Simulation summary

KTaO3 in Pm-3m by GW (G₀W₀@PBE) => theoretical energy band gap 3.25 eV [measured: band gap 3.5 eV (n-type)]